Calculated properties

In experiments on ZnSnAs2 (I-42d), the formation enthalpy is -58.6 kJ/mol, or -0.152 eV/atom. chalcopyrite zinc tin arsenide was studied in r2SCAN+rVV10, where its enthalpy of formation equals -0.25 eV atom⁻¹.